{"compound": "WInO4(010) slab", "space_group": "Cmmm, #65", "system": "7.0 Å thick", "method": "r2SCAN+rVV10", "WF [eV]": 4.57}
{"compound": "YNbAsO(100) slab", "space_group": "P4/nmm, #129", "system": "9.8 Å thick", "method": "hybrid DFT (HSE06)", "WF [eV]": 3.74}
{"compound": "K3Sb2(110) slab", "space_group": "C2/c, #15", "system": "12.9 Å thick", "method": "hybrid DFT (HSE06)", "WF [eV]": 2.49}
{"compound": "AgAuCuSn", "space_group": "P21/m", "system": "(010) surface, 9.0 Å film", "method": "DFT-PBEsol", "WF [eV]": 4.58}
{"compound": "Ta2PtPd4(001) slab", "space_group": "C2/m, #12", "system": "12.6 Å thick", "method": "DFT (LDA)", "WF [eV]": 4.69}
{"compound": "NbW4Mo5(110) slab", "space_group": "P4/mmm, #123", "system": "8.9 Å thick", "method": "AM05", "WF [eV]": 4.32}
{"compound": "NpH2(111) slab", "space_group": "Fm-3m, #225", "system": "8.9 Å thick", "method": "rVV10", "remark": "not the ground state", "WF [eV]": 3.43}
{"compound": "AuCu2Zn", "space_group": "Pmmm", "system": "(110) surface, 17.4 Å film", "method": "MVS", "WF [eV]": 4.81}
{"compound": "Hf2Pt3Pd", "system": "film with its surfaces parallel to the (110) planes, thickness ≈ 7 Å, Au substituted for the outermost Pd", "method": "DFT (r2SCAN)", "WF [eV]": 4.47}
{"compound": "PtAu4Ag(110) slab", "space_group": "Cmc2_1, #36", "system": "8.4 Å thick", "method": "DFT (LDA)", "WF [eV]": 5.43}
{"compound": "Ta4CoP(101) slab", "space_group": "P4/mcc, #124", "system": "7.7 Å thick", "method": "r2SCAN+rVV10", "WF [eV]": 4.33}
{"compound": "Y2CuAl3", "space_group": "Cm", "system": "(010) surface, 8.9 Å film", "method": "r2SCAN+SOC", "WF [eV]": 3.89}
{"compound": "TiPd(110) slab", "space_group": "P4/mmm, #123", "system": "3.9 Å thick", "method": "HISS", "WF [eV]": 3.93}
{"compound": "Ir2MnTe6", "system": "film with its surfaces parallel to the (010) planes, ≈8-Å-thick layer with the outermost Ir substituted by Rh, indices in the ordered crystal's lattice basis", "method": "hybrid DFT (HSE06)", "remark": "doubtful", "WF [eV]": 4.87}
{"compound": "Co3Cu", "system": "film with its surfaces parallel to the (11-20) planes, ~7 Å thick ({110} of the parent cubic lattice), outermost Cu replaced by Pt", "method": "AM05", "WF [eV]": 4.24}
{"compound": "Sr2Pd2Ag(100) slab", "space_group": "P4/mbm, #127", "system": "7.4 Å thick", "method": "DFT-PBEsol", "WF [eV]": 2.58}
{"compound": "Hf2Co6B(111) slab", "space_group": "Fm-3m, #225", "system": "8.6 Å thick", "method": "DFT (r2SCAN)", "WF [eV]": 4.70}
{"compound": "Ti5RuFe4(110) slab", "space_group": "P4/mmm, #123", "system": "4.2 Å thick", "method": "DFT (r2SCAN)", "WF [eV]": 4.34}
{"compound": "SrAuIn(010) slab", "space_group": "Pnma, #62", "system": "4.7 Å thick", "method": "DFT (LDA)", "WF [eV]": 2.60}
{"compound": "Sc2MoGa5(100) slab", "space_group": "I4mm, #107", "system": "15.3 Å thick", "method": "DFT-PBEsol", "WF [eV]": 4.41}
{"compound": "Ta2RuSi2", "space_group": "C2/m", "system": "(100) surface, 8.6 Å film", "method": "hybrid DFT (HSE06)", "WF [eV]": 4.22}
{"compound": "Ta4NbC4(001) slab", "space_group": "I4/m, #87", "system": "6.7 Å thick", "method": "r2SCAN+SOC", "WF [eV]": 3.55}
{"compound": "WMoGe2Si2(010) slab", "space_group": "Amm2, #38", "system": "4.6 Å thick", "method": "hybrid DFT (HSE06)", "WF [eV]": 4.48}
{"compound": "NbFeGe(100) slab", "space_group": "Pnma, #62", "system": "12.5 Å thick", "method": "HSE03", "WF [eV]": 4.90}